DFT results

MgCd2O3 [P-3m1] by hybrid DFT (HSE06) → complexity factor of the electrons in HSE06 1, electron mass in HSE06, in the lightest direction 0.22 mₑ, electron mass in HSE06, in the heaviest direction 0.24 mₑ, assured complexity factor of the electrons in HSE06 1, assured density-of-states mass of the electrons in HSE06 0.23 mₑ, least vertical distance from the electrons' band to the next, near its edge, in HSE06, up to 5 eV 3.69 eV
Sn₂MgO₅ [Cmcm, orthorhombic] by hybrid DFT (HSE06) → complexity factor of the electrons in HSE06 1, electron mass in HSE06, in the lightest direction 0.30 mₑ, electron mass in HSE06, in the heaviest direction 0.33 mₑ, least vertical distance from the electrons' band to the next, near its edge, in HSE06 2.04 eV, assured complexity factor of the electrons in HSE06 1, assured density-of-states mass of the electrons in HSE06 0.30 mₑ
Zr₃O₃N₂ [Cmcm, orthorhombic] by hybrid DFT (HSE06) → complexity factor of the electrons in HSE06 2.1, electron mass in HSE06, in the lightest direction 0.39 mₑ, electron mass in HSE06, in the heaviest direction 3.64 mₑ, least vertical distance from the electrons' band to the next, near its edge, in HSE06 0.00 eV, assured complexity factor of the electrons in HSE06 2.1, assured density-of-states mass of the electrons in HSE06 1.57 mₑ
spinel Ga₂MgO₄ by hybrid DFT (HSE06) → complexity factor of the electrons in HSE06 1, electron mass in HSE06, in the lightest direction 0.31 mₑ, electron mass in HSE06, in the heaviest direction 0.31 mₑ, least vertical distance from the electrons' band to the next, near its edge, in HSE06 2.89 eV, assured complexity factor of the electrons in HSE06 1, assured density-of-states mass of the electrons in HSE06 0.31 mₑ
Ga₂Cd₂O₅ [R3m, rhombohedral] by hybrid DFT (HSE06) → complexity factor of the electrons in HSE06 1, electron mass in HSE06, in the lightest direction 0.23 mₑ, electron mass in HSE06, in the heaviest direction 0.24 mₑ, least vertical distance from the electrons' band to the next, near its edge, in HSE06 2.24 eV, assured complexity factor of the electrons in HSE06 1, assured density-of-states mass of the electrons in HSE06 0.22 mₑ
ilmenite SnMgO₃ by hybrid DFT (HSE06) → complexity factor of the electrons in HSE06 1, electron mass in HSE06, in the lightest direction 0.32 mₑ, electron mass in HSE06, in the heaviest direction 0.34 mₑ, assured complexity factor of the electrons in HSE06 1, assured density-of-states mass of the electrons in HSE06 0.32 mₑ, least vertical distance from the electrons' band to the next, near its edge, in HSE06, up to 5 eV 3.34 eV
perovskite GaNdO₃ by hybrid DFT (HSE06) (remark: without spin-orbit coupling) → complexity factor of the electrons in HSE06 1, electron mass in HSE06, in the lightest direction 0.39 mₑ, electron mass in HSE06, in the heaviest direction 0.52 mₑ, least vertical distance from the electrons' band to the next, near its edge, in HSE06 1.04 eV, assured complexity factor of the electrons in HSE06 1, assured density-of-states mass of the electrons in HSE06 0.46 mₑ
NdGa3(BO3)4 [R32] by hybrid DFT (HSE06) (remark: without spin-orbit coupling) → complexity factor of the electrons in HSE06 1, electron mass in HSE06, in the lightest direction 0.56 mₑ, electron mass in HSE06, in the heaviest direction 0.75 mₑ, least vertical distance from the electrons' band to the next, near its edge, in HSE06 0.65 eV, assured complexity factor of the electrons in HSE06 1, assured density-of-states mass of the electrons in HSE06 0.59 mₑ
γ-Mg₂GeO₄ by hybrid DFT (HSE06) → complexity factor of the electrons in HSE06 1, electron mass in HSE06, in the lightest direction 0.36 mₑ, electron mass in HSE06, in the heaviest direction 0.36 mₑ, least vertical distance from the electrons' band to the next, near its edge, in HSE06 1.55 eV, assured complexity factor of the electrons in HSE06 1, assured density-of-states mass of the electrons in HSE06 0.35 mₑ
TaSb₃O₇ [C222₁, orthorhombic] by hybrid DFT (HSE06) → complexity factor of the electrons in HSE06 1.3, electron mass in HSE06, in the lightest direction 0.50 mₑ, electron mass in HSE06, in the heaviest direction 2.30 mₑ, least vertical distance from the electrons' band to the next, near its edge, in HSE06 0.40 eV, assured complexity factor of the electrons in HSE06 1.3, assured density-of-states mass of the electrons in HSE06 0.88 mₑ
BaSb₂O₆ [P3̄1m, trigonal] by hybrid DFT (HSE06) → complexity factor of the electrons in HSE06 1, electron mass in HSE06, in the lightest direction 0.39 mₑ, electron mass in HSE06, in the heaviest direction 0.59 mₑ, least vertical distance from the electrons' band to the next, near its edge, in HSE06 2.87 eV, assured complexity factor of the electrons in HSE06 1, assured density-of-states mass of the electrons in HSE06 0.44 mₑ
PaPrO₄ [I4₁/amd, tetragonal] by hybrid DFT (HSE06) (remark: without spin-orbit coupling) → complexity factor of the electrons in HSE06 3.9, electron mass in HSE06, in the lightest direction 1.84 mₑ, electron mass in HSE06, in the heaviest direction 3.35 mₑ, least vertical distance from the electrons' band to the next, near its edge, in HSE06 0.19 eV, assured complexity factor of the electrons in HSE06 3.9, assured density-of-states mass of the electrons in HSE06 5.34 mₑ
GaGeO₃ [P3̄1m, trigonal] by hybrid DFT (HSE06) → complexity factor of the electrons in HSE06 1, electron mass in HSE06, in the lightest direction 0.24 mₑ, electron mass in HSE06, in the heaviest direction 0.34 mₑ, assured complexity factor of the electrons in HSE06 1, assured density-of-states mass of the electrons in HSE06 0.30 mₑ, least vertical distance from the electrons' band to the next, near its edge, in HSE06, up to 5 eV 3.19 eV
ScLuN₂ [R3̄m, rhombohedral] by hybrid DFT (HSE06) → complexity factor of the electrons in HSE06 4.8, electron mass in HSE06, in the lightest direction 0.23 mₑ, electron mass in HSE06, in the heaviest direction 0.23 mₑ, assured complexity factor of the electrons in HSE06 4.8, assured density-of-states mass of the electrons in HSE06 0.65 mₑ
MoCa₃N₄ [Pmn2₁, orthorhombic] by hybrid DFT (HSE06) → complexity factor of the electrons in HSE06 1.4, electron mass in HSE06, in the lightest direction 1.11 mₑ, electron mass in HSE06, in the heaviest direction 1.73 mₑ, least vertical distance from the electrons' band to the next, near its edge, in HSE06 0.07 eV, assured complexity factor of the electrons in HSE06 0.8, assured density-of-states mass of the electrons in HSE06 1.15 mₑ
InLuO₃ [P6₃cm, hexagonal] by hybrid DFT (HSE06) → complexity factor of the electrons in HSE06 1, electron mass in HSE06, in the lightest direction 0.37 mₑ, electron mass in HSE06, in the heaviest direction 0.38 mₑ, least vertical distance from the electrons' band to the next, near its edge, in HSE06 1.05 eV, assured complexity factor of the electrons in HSE06 1, assured density-of-states mass of the electrons in HSE06 0.36 mₑ
SrTeO3 [P21/c] by hybrid DFT (HSE06) → complexity factor of the electrons in HSE06 2.3, electron mass in HSE06, in the lightest direction 0.82 mₑ, electron mass in HSE06, in the heaviest direction 4.37 mₑ, least vertical distance from the electrons' band to the next, near its edge, in HSE06 0.10 eV, assured complexity factor of the electrons in HSE06 2.3, assured density-of-states mass of the electrons in HSE06 2.21 mₑ
VSrTlO₄ [P2₁2₁2₁, orthorhombic] by hybrid DFT (HSE06) → complexity factor of the electrons in HSE06 1, electron mass in HSE06, in the lightest direction 1.79 mₑ, electron mass in HSE06, in the heaviest direction 2.93 mₑ, least vertical distance from the electrons' band to the next, near its edge, in HSE06 0.02 eV, assured complexity factor of the electrons in HSE06 1, assured density-of-states mass of the electrons in HSE06 2.29 mₑ
HfMgN₂ [I4₁/amd, tetragonal] by hybrid DFT (HSE06) → complexity factor of the electrons in HSE06 1.5, electron mass in HSE06, in the lightest direction 0.20 mₑ, electron mass in HSE06, in the heaviest direction 1.28 mₑ, least vertical distance from the electrons' band to the next, near its edge, in HSE06 2.26 eV, assured complexity factor of the electrons in HSE06 1.5, assured density-of-states mass of the electrons in HSE06 0.36 mₑ
SrO3 [Aea2] by hybrid DFT (HSE06) → complexity factor of the electrons in HSE06 1, electron mass in HSE06, in the lightest direction 0.80 mₑ, electron mass in HSE06, in the heaviest direction 1.58 mₑ, least vertical distance from the electrons' band to the next, near its edge, in HSE06 0.34 eV, assured complexity factor of the electrons in HSE06 1, assured density-of-states mass of the electrons in HSE06 1.19 mₑ
ZrPbO₃ [Amm2, orthorhombic] by hybrid DFT (HSE06) → complexity factor of the electrons in HSE06 2.1, electron mass in HSE06, in the lightest direction 0.36 mₑ, electron mass in HSE06, in the heaviest direction 0.51 mₑ, least vertical distance from the electrons' band to the next, near its edge, in HSE06 1.5 eV, assured complexity factor of the electrons in HSE06 2.1, assured density-of-states mass of the electrons in HSE06 0.67 mₑ
InBiTeO₆ [P3̄1c, trigonal] by hybrid DFT (HSE06) → complexity factor of the electrons in HSE06 1, electron mass in HSE06, in the lightest direction 0.47 mₑ, electron mass in HSE06, in the heaviest direction 0.57 mₑ, least vertical distance from the electrons' band to the next, near its edge, in HSE06 1.1 eV, assured complexity factor of the electrons in HSE06 1, assured density-of-states mass of the electrons in HSE06 0.49 mₑ
Sr2MgWO6 [I4/m] by hybrid DFT (HSE06) → complexity factor of the electrons in HSE06 4.5, electron mass in HSE06, in the lightest direction 0.96 mₑ, electron mass in HSE06, in the heaviest direction 1.94 mₑ, least vertical distance from the electrons' band to the next, near its edge, in HSE06 0.03 eV, assured complexity factor of the electrons in HSE06 1.5, assured density-of-states mass of the electrons in HSE06 2.49 mₑ
Ca2Sb2O7 [Fd-3m] by hybrid DFT (HSE06) → complexity factor of the electrons in HSE06 1, electron mass in HSE06, in the lightest direction 0.31 mₑ, electron mass in HSE06, in the heaviest direction 0.31 mₑ, assured complexity factor of the electrons in HSE06 1, assured density-of-states mass of the electrons in HSE06 0.30 mₑ, least vertical distance from the electrons' band to the next, near its edge, in HSE06, up to 5 eV 4.39 eV